Computed values

r²SCAN+rVV10 gives a surface O atom (bonded to 2 H and Zn; donating an H bond to Cl, donating an H bond to O; 0.6 Å above the adsorbate-free surface's top heavy atom) beside reacted HCl (split into Cl (on Zn) and H (on O)) on hydroxylated (0001) surface of wurtzite ZnO with 5.6 bridging OH groups per nm² (coverage 0.92 per nm²) (remark: the slab has an unscreened polarization field; other products may be lower) a shortest O–H bond length of 0.97 Å, a largest bonded O–H distance of 1.01 Å, an internuclear distance of the oxygen-zinc bond of 2.07 Å, a H···A contact length of the donated hydrogen bond (A = O) of 1.62 Å and a H···A contact length of the donated hydrogen bond (A = Cl) of 2.33 Å.